α-MgLiN (space group F-43m, No. 216) by PBEsol => enthalpy of formation -0.72 eV atom⁻¹